DFT results

r2SCAN+rVV10 run on W(NtBu)2(NMe2)2 adsorbed on Ge(100)-(2×1), with one H on each dimer atom, coverage 0.39 per nm², intact finished: net Bader charge on the adsorbate = -0.03 e, vacuum level shift on adsorption = -0.06 eV
rev-vdW-DF2 run on Ru(C2H5)Cp(CO)2 adsorbed on Ru(10-15) precovered with 1.8 (Cp) per nm², 1.69 nm² cell finished: net Bader charge on the adsorbate = -0.67 e, work function change on adsorption = -0.09 eV, highest harmonic wavenumber of the adsorbate = 3154 cm-1
r2SCAN+rVV10 run on OH adsorbed on β-Si3N4(0001) with 6.0 Si-H and 6.0 NH per nm², coverage 0.67 per nm², intact (remark: at best metastable, as a reacted form is lower in r2SCAN+rVV10; a bond of the surface opens) finished: net Bader charge on the adsorbate = -1.06 e, vacuum level shift on adsorption = 0.95 eV, magnitude of the adsorbate's Hirshfeld spin moment = 0.26 μB
r2SCAN+rVV10 run on DMAS on bare ZrN(100), coverage 0.73 per nm², intact finished: net Bader charge on the adsorbate = -0.01 e, work function change on adsorption = -0.02 eV
r2SCAN+rVV10 run on adsorbed MoF6 on bare Cu(100), coverage 0.99 per nm², intact finished: net Bader charge on the adsorbate = -1.14 e, work function change on adsorption = 1.16 eV, magnitude of the adsorbate's Hirshfeld spin moment = 1.32 μB
rev-vdW-DF2 run on CH2CHCHC adsorbate on Al/Cu-terminated η2-CuAl(001) slab (axes b < c < a) finished: net Bader charge on the adsorbate = -2.24 e, work function change on adsorption (one adsorbate per 1.23 nm²) = 0.11 eV, highest harmonic wavenumber of the adsorbate = 3028 cm-1
rev-vdW-DF2 run on SiCl4 adsorbed on Si-terminated NbSi2(10-12) precovered with 16.3 F per nm², 1.53 nm² cell (remark: the surface itself rearranges; the layer rearranges into a lower form than its reference; the layer has a lower arrangement that the search missed; may include a further rebuilding of the surface) finished: net Bader charge on the adsorbate = 0.03 e, work function change on adsorption = -0.06 eV, highest harmonic wavenumber of the adsorbate = 594 cm-1
rev-vdW-DF2 run on CH3CHCHC adsorbate on Pt(111) finished: net Bader charge on the adsorbate = -0.10 e, work function change on adsorption (one adsorbate per 1.29 nm²) = -0.64 eV, highest harmonic wavenumber of the adsorbate = 3023 cm-1
rev-vdW-DF2 run on MoI4 on Mo(110) with 10.7 preadsorbed Si atoms per nm², 1.12 nm² cell (remark: an adsorbed state may be short-lived) finished: net Bader charge on the adsorbate = -0.53 e, work function change on adsorption = -0.01 eV, highest harmonic wavenumber of the adsorbate = 214 cm-1
rev-vdW-DF2 run on Al(CH3)2 adsorbed on Al-terminated RuAl(100) precovered with 1.9 tmm per nm², 1.07 nm² cell, tmm: trimethylenemethane finished: net Bader charge on the adsorbate = 0.40 e, work function change on adsorption = -0.05 eV, highest harmonic wavenumber of the adsorbate = 3029 cm-1
rev-vdW-DF2 run on CH2CHCHCH adsorbed on Hf/N-terminated HfN(100) finished: net Bader charge on the adsorbate = -1.50 e, work function change on adsorption (one adsorbate per 1.03 nm²) = 0.59 eV, highest harmonic wavenumber of the adsorbate = 2982 cm-1
rev-vdW-DF2 run on Rh(hfac)(CO)2 adsorbed on Rh(211) precovered with 5.6 Al per nm², 1.78 nm² cell, hfac: hexafluoroacetylacetonate (remark: it may split as it lands) finished: net Bader charge on the adsorbate = -2.35 e, work function change on adsorption = 0.27 eV, highest harmonic wavenumber of the adsorbate = 3104 cm-1
rev-vdW-DF2 run on Ni(CH3C(O)CHC(CH2)O)(acac) adsorbed on Ni/Si-terminated NiSi(010) (axes b < a < c), acac: acetylacetonate finished: net Bader charge on the adsorbate = -2.07 e, work function change on adsorption (one adsorbate per 1.73 nm²) = -1.16 eV, highest harmonic wavenumber of the adsorbate = 3097 cm-1
rev-vdW-DF2 run on cyclo[CCHCHCHCH] on Ir(111) + 3.9 N/nm², 1.03 nm² cell finished: net Bader charge on the adsorbate = -0.17 e, work function change on adsorption = -0.69 eV, highest harmonic wavenumber of the adsorbate = 3136 cm-1
r2SCAN+rVV10 run on GaN(0001) with NH2 on three of every four top Ga atoms and NH3 on the fourth, with adsorbed WCl5, coverage 0.95 per nm², intact (remark: the slab has an unscreened polarization field; a bond of the surface opens) finished: net Bader charge on the adsorbate = -0.48 e, vacuum level shift on adsorption = 2.40 eV, magnitude of the adsorbate's Hirshfeld spin moment = 1.02 μB
r2SCAN+rVV10 run on adsorbed NF3 on bare Al(111), coverage 0.91 per nm², intact (remark: at best metastable, as a reacted form is lower in r2SCAN+rVV10; some Bader basins are ill defined) finished: net Bader charge on the adsorbate = -0.04 e
r2SCAN+rVV10 run on Ru(EtCp)2 adsorbed on fluorinated monoclinic HfO2(001), with 7.6 bridging F per nm², coverage 0.95 per nm², intact (remark: one of several forms of this termination; the surface is metastable, as it has a lower form) finished: net Bader charge on the adsorbate = 0.08 e, vacuum level shift on adsorption = -0.69 eV
rev-vdW-DF2 run on adsorbed CH3NC(CH2)NCH3 on θ-CuAl2(101) with mixed Al/Cu termination finished: net Bader charge on the adsorbate = -1.58 e, work function change on adsorption (one adsorbate per 1.41 nm²) = -0.33 eV, highest harmonic wavenumber of the adsorbate = 3180 cm-1
rev-vdW-DF2 run on CH adsorbed on Al/Ni-terminated NiAl(110) precovered with 5.3 Al(CH3) per nm², 0.94 nm² cell finished: net Bader charge on the adsorbate = -1.45 e, work function change on adsorption = -0.04 eV, highest harmonic wavenumber of the adsorbate = 2929 cm-1
r2SCAN+rVV10 run on B2H6 on fluorinated TiO2(101) (anatase) carrying 5.2 terminal F and 5.2 bridging F per square nanometre, coverage 0.86 per nm², intact finished: net Bader charge on the adsorbate = 0.02 e, vacuum level shift on adsorption = -0.02 eV
rev-vdW-DF2 run on ScCp2Cl adsorbed on Al/Sc-terminated Al3Sc(111) precovered with 2.5 (Cp) per nm², 2.03 nm² cell (remark: an adsorbed state may be short-lived) finished: net Bader charge on the adsorbate = -0.09 e, work function change on adsorption = -0.54 eV, highest harmonic wavenumber of the adsorbate = 3155 cm-1
rev-vdW-DF2 run on AlH(CH3) adsorbed on Al/Co-terminated CoAl(110) precovered with 6.6 CH3 per nm², 0.91 nm² cell (remark: the layer rearranges into a higher form than its reference, and a lower one may exist) finished: net Bader charge on the adsorbate = 0.64 e, work function change on adsorption = -0.07 eV, highest harmonic wavenumber of the adsorbate = 3012 cm-1
rev-vdW-DF2 run on tmm adsorbed on Al-terminated Ni2Al3(10-11), tmm: trimethylenemethane finished: net Bader charge on the adsorbate = -1.50 e, work function change on adsorption (one adsorbate per 1.21 nm²) = -0.15 eV, highest harmonic wavenumber of the adsorbate = 3070 cm-1
r2SCAN+rVV10 run on SiH3(NMe2) adsorbed on fluorinated monoclinic ZrO2(001), with 7.5 bridging F per nm², coverage 0.93 per nm², intact finished: net Bader charge on the adsorbate = 0.12 e, vacuum level shift on adsorption = -0.58 eV
rev-vdW-DF2 run on atomic Si on Ni2Si(100) (δ phase, axes b < a < c, Ni-terminated) precovered with 2.9 PF3 per square nanometre, 1.05 nm² cell finished: net Bader charge on the adsorbate = 0.27 e, work function change on adsorption = 0.00 eV, highest harmonic wavenumber of the adsorbate = 249 cm-1
r2SCAN+rVV10 run on TaCl5 on unpassivated AlN(10-10), coverage 1.08 per nm², intact (remark: partly dissociated, with a bond stretched by over 18%; at best metastable, as a reacted form is lower in r2SCAN+rVV10) finished: net Bader charge on the adsorbate = -0.92 e, vacuum level shift on adsorption = 0.98 eV
rev-vdW-DF2 run on MoBr adsorbed on the Si-terminated Mo3Si(110) surface precovered with 14.8 Si atoms/nm², 1.35 nm² cell (remark: the surface itself rearranges; the layer has a lower arrangement that the search missed) finished: net Bader charge on the adsorbate = -0.07 e, work function change on adsorption = 0.28 eV, highest harmonic wavenumber of the adsorbate = 280 cm-1
r2SCAN+rVV10 run on SiMe3Cl adsorbed on zinc-blende ZnS(110), with one H2S for each top Zn, a third of them split into SH and H, coverage 0.82 per nm², intact finished: net Bader charge on the adsorbate = 0.00 e, vacuum level shift on adsorption = -0.51 eV
rev-vdW-DF2 run on CH2CCH adsorbed on the mixed aluminum/rhodium-terminated (110) face of RhAl already covered with 5.9 Al(CH3) species per square nanometer, 1.01 nm² cell (remark: an adsorbed state may be short-lived) finished: net Bader charge on the adsorbate = -1.05 e, work function change on adsorption = -0.17 eV, highest harmonic wavenumber of the adsorbate = 3117 cm-1
rev-vdW-DF2 run on F-precovered (13.2 atoms/nm²), Si-terminated C54-TiSi2(111) with adsorbed Si3H8, 1.36 nm² cell (remark: the surface itself rearranges; the layer rearranges into a lower form than its reference; it may split as it lands; the layer has a lower arrangement that the search missed; the search may have missed a lower arrangement of the layer; may include a further rebuilding of the surface; the layer is metastable) finished: net Bader charge on the adsorbate = 0.05 e, work function change on adsorption = -0.14 eV, highest harmonic wavenumber of the adsorbate = 2187 cm-1
rev-vdW-DF2 run on CH3 on IrSi(011) (axes b < a < c), Si termination, precovered with 12.7 Si per nm², 1.57 nm² cell finished: net Bader charge on the adsorbate = -0.61 e, work function change on adsorption = -0.14 eV, highest harmonic wavenumber of the adsorbate = 3022 cm-1
r2SCAN+rVV10 run on Si(OEt)4 adsorbed on bare Cu2O(111), coverage 0.81 per nm², intact finished: net Bader charge on the adsorbate = 0.14 e, vacuum level shift on adsorption = -0.72 eV